First-principles data

Formula & Symmetry & System & Method & Remark & Average electron effective mass [m_e] \\
\hline
Mn₃O₆W & No. 148 & -1% uniaxial strain along [11-20] & GGA-PBEsol & not the ground state; doubtful: the gap is so narrow that the bands may be inverted & 1.67 \\
Ag2CdSiS2Se2 & C2 & +0.8% uniaxial strain along [010] & GGA-PBEsol & - & 0.12 \\
thiourea phase I (CH₄N₂S) & - & - & PBEsol+D3 & - & 2.25 \\
Ba₂Bi₂Mg & No. 36 & -1.6% uniaxial strain along [010] & GGA-PBEsol & - & 0.09 \\
CaCl₆KSb & No. 149 & - & r²SCAN & - & 1.17 \\
Al₄CdSb₄Se & No. 160 & +2.4% uniaxial strain along [11-20] & GGA-PBEsol & - & 0.10 \\
Bi₂NiRuTi₂ & No. 122 & +1.6% biaxial strain in the (001) plane, other dimensions held & r2SCAN+SOC & - & 1.00 \\
SrPdSb2O6 & R3 & - & GGA-PBEsol & - & 1.15 \\
Mo3WS12 & Cm & - & vdW-DF-cx & - & 0.99 \\
CaF₂ & No. 136 & - & GGA-PBEsol & - & 0.59 \\
MgScNO & Pbcm & at 3 GPa & GGA-PBEsol & - & 0.60 \\
N₂Se₂Sr₅ & No. 12 & at 8 GPa & HSE & - & 0.29 \\
Cl₄H₂Sn₂ & No. 14 & - & rVV10 & - & 1.38 \\
SeSnTeTl₂ & No. 11 & - & mTASK & - & 0.22 \\
BaO₃Sr₃ & No. 44 & -1% biaxial strain in the (001) plane & r²SCAN & doubtful & 0.39 \\
Hg₂InLiS₂Se₂ & No. 81 & +2% biaxial strain in the (001) plane, other dimensions held & rSCAN & - & 0.13 \\
CdTe₂Zn & No. 115 & +3% uniaxial strain along [110], other dimensions held & DFT-LDA & - & 0.05 \\
NiO₄Pt & No. 164 & -3% uniaxial strain along [0001], other dimensions held & r2SCAN+SOC & - & 1.22 \\
As₂Ca₃MgN₂Zn₂ & No. 6 & - & GLLB-SC & - & 0.17 \\
O₆Pb₂ScTa & No. 124 & - & r²SCAN & - & 0.30 \\
C₈H₂₀Cu₂I₂N₄S₄ & No. 2 & at 2 GPa & DFT-LDA & doubtful & 4.10 \\
CsNaO₄PTl & No. 82 & - & r2SCAN+D3(BJ) & - & 1.98 \\
Ge₃N₈Si₃ & No. 5 & - & GGA-PBEsol & - & 0.37 \\
CdPb₄Se₃Te₂ & No. 8 & - & AM05 & - & 0.16 \\
I₂La₂Pb & No. 166 & +0.5% biaxial strain in the (001) plane & rev-vdW-DF2 & doubtful: the gap is so narrow that the bands may be inverted & 0.34 \\
Mg₃Te₇Zn₄ & No. 8 & - & DFT-LDA & - & 0.11 \\
C₃₈H₂₂ & No. 14 & at 1 GPa & PBEsol+D3 & doubtful & 3.06 \\
wolframite-type O₄ScTa & - & -1.2% uniaxial strain along [010] & SCAN & doubtful & 2.14 \\
Tl2SnH5F & I4mm & - & SCAN & - & 0.44 \\
BiS₃ScSe₂Sn₂ & No. 8 & +2.4% biaxial strain in the (001) plane & GLLB-SC & - & 0.25 \\
Ge₃NiPt₂Ti₃ & No. 156 & - & r²SCAN & - & 1.97 \\
Ba₂O₅Sc₂ & No. 123 & - & HLE16 & - & 0.93 \\